Calculated properties

crystal & space group & system & functional & remark & result \\
\hline
Ru atom inserted into amorphous W₅₀Si₂₀N₃₀ & - & largest interstitial voids as initial sites, relaxed, arithmetic mean over sites & PBEsol on r2SCAN geometries & not checked against measurements; a learned potential made the glass; an estimate, as the glass settled further at some sites & dissolution energy relative to bulk Ru 0.26 eV \\
MoP & P6̄m2, No. 187 & point defect Nb_{Mo}, chemical potentials bounded by the elemental phases or spontaneous vacancy formation, competing compounds not considered & r²SCAN & not checked against measurements & solution energy of Nb under Mo-rich conditions, relative to bulk Nb -0.62 eV; solution energy of Nb under P-rich conditions, relative to bulk Nb -2.04 eV \\
TaB₂ & P6/mmm, No. 191 & point defect Sb_{B} & RPBE on r2SCAN geometries & not checked against measurements & defect formation energy of dissolved Sb, chemical potentials fixed by bulk Sb and bulk B 10.20 eV \\
Zn atom inserted into amorphous Si₂N₂O & - & in the 0 charge state, mean over the most stable site of each cell & HSE06 on r2SCAN geometries & not checked against measurements; a learned potential made the glass; the guest binds to a flaw of the glass in some cells; the glass settled further in some cells & solution energy referenced to the isolated Zn atom -0.34 eV \\
HfB₂ & P6/mmm, No. 191 & point defect Zn_{Hf} & RPBE on r2SCAN geometries & not checked against measurements; may not be converged with the cell's size & defect formation energy of dissolved Zn, chemical potentials fixed by bulk Zn and bulk Hf 4.38 eV \\
RhSi & Pnma, No. 62 & point defect Pᵢ, preferred site, P chemical potential from P2(g) & PBEsol on rescaled r2SCAN geometries & not checked against measurements; the lowest interstitial has a host atom off its site, which may take a high barrier to reach; in the undisturbed crystal it would dissolve less, bind to vacancies more strongly and perhaps move faster & dissolution energy neglecting zero-point vibrations 1.54 eV; ΔE_sol (with r2SCAN ZPE correction) 1.57 eV \\
RuTi & Pm3̄m, No. 221 & point defect Rh_{Ti} & r²SCAN & not checked against measurements & defect formation energy of dissolved Rh, chemical potentials fixed by bulk Rh and bulk Ti 2.67 eV \\
CoSi₂ & Fm3̄m, No. 225 & point defect Rh_{Si} & optB86b-vdW on r2SCAN geometries & not checked against measurements & defect formation energy of dissolved Rh, chemical potentials fixed by bulk Rh and bulk Si 0.75 eV \\
In atom inserted into amorphous La₂Si₂O₇ & - & q = +2 e, Fermi level in mid-gap, arithmetic mean over the global-minimum sites of the cells & DD-PBE0 on r2SCAN geometries & not checked against measurements; a learned potential made the glass & solution energy referenced to the isolated In atom -1.42 eV \\
NbSi₂ & P6₂22, No. 180 & point defect Mo_{Nb}, chemical potentials bounded by the elemental phases or spontaneous vacancy formation, competing compounds not considered & r²SCAN & not checked against measurements & solution energy of Mo under Nb-rich conditions, relative to bulk Mo 0.42 eV; solution energy of Mo under Si-rich conditions, relative to bulk Mo -1.19 eV \\
La atom inserted into amorphous Pd₈₀Si₂₀ & - & largest interstitial voids as initial sites, relaxed, arithmetic mean over sites & PBEsol on r2SCAN geometries & not checked against measurements; a learned potential made the glass & dissolution energy relative to bulk La -1.80 eV \\
AuAl2 & Fm-3m & Hf on Al's site & PBEsol on r2SCAN geometries & not checked against measurements & defect formation energy of dissolved Hf, chemical potentials fixed by bulk Hf and bulk Al 0.73 eV \\
extra Ag atom in fluorosilicate glass (SiOF) with 7% F & - & in the 0 charge state, mean over the most stable site of each cell & HSE06 on r2SCAN geometries & not checked against measurements; the glass is a bond-switching model & solution energy referenced to the isolated Ag atom 0.11 eV \\
Mo₂C & Pbcn, No. 60 & point defect Be_{Mo} & r²SCAN & not checked against measurements & defect formation energy of dissolved Be, chemical potentials fixed by bulk Be and bulk Mo 1.26 eV \\
an extra Ir atom in amorphous Si2N2O & - & charge -1, Fermi level at mid-gap, mean over cells' lowest sites & r²SCAN & not checked against measurements; a learned potential made the glass; the guest binds to a flaw of the glass in some cells & dissolution energy relative to bulk Ir 2.03 eV; solution energy referenced to the isolated Ir atom -5.08 eV \\
TiAlN₂ & I4₁/amd, No. 141 & one P atom captured by the Al monovacancy, 3-fold N-coordinated P, single Ti-on-Al antisite, vacancy formation counted, reference PH₃ minus H₂ for P, pure Al for the removed atom & r2SCAN+rVV10 on rescaled r2SCAN geometries & not checked against measurements & dissolution energy neglecting zero-point vibrations 4.84 eV; ΔE_sol (with r2SCAN ZPE correction) 4.67 eV \\